Compound  Case  Method  Remark  Result
surface-fluorinated monoclinic HfO<sub>2</sub>(001) bearing 7.6 bridging fluorine atoms per square nanometer  O atom (bonded to H and C, and to Hf of the surface; donating an H bond to O) of intact adsorbed EtOH, surface coverage 0.95 nm⁻²  r2SCAN+rVV10  one of several forms of this termination; the surface is metastable, as it has a lower form  bonded O–H distance 0.98 angstrom; bonded O–C distance 1.45 angstrom; adsorbate–surface O–Hf bond length 2.23 angstrom; H···O distance of the donated hydrogen bond 1.92 angstrom; height relative to the topmost heavy atom of the surface before adsorption 0.9 angstrom
hydroxylated monoclinic ZrO<sub>2</sub>(-111) surface (4.5 bridging OH/nm²)  surface O atom (bonded to H, and to C of the adsorbate; 1.3 Å above the adsorbate-free surface's top heavy atom) beside reacted CF2 (split into CHFO (with OH from the slab, on Zr) and F (on Zr)), surface coverage 0.75 nm⁻²  r2SCAN+rVV10  other products may be lower  bonded O–H distance 0.98 angstrom; bond length between surface O and adsorbate C 1.28 angstrom
hydroxylated α-Al<sub>2</sub>O<sub>3</sub>(0001) termination with 15.3 μ-OH/nm²  surface O atom (bonded to H and 2 Al, and to Al of the adsorbate; donating 2 H bonds to O; level with the adsorbate-free surface's top heavy atom) beside the adsorbed product of the step O-AlMe(OiPr)* + H2O2 → O-Al(OMe)(OiPr)* + H2O (earlier: AlMe2(OiPr) monomer binds at O-H and loses Me as CH4), surface coverage 0.73 nm⁻²  r2SCAN+rVV10  the product may have lower forms  bonded O–H distance 0.98 angstrom; min. O-Al bond distance 1.86 angstrom; longest O–Al bond 1.95 angstrom; bond length between surface O and adsorbate Al 2.23 angstrom; H···O length of the shortest donated hydrogen bond 2.00 angstrom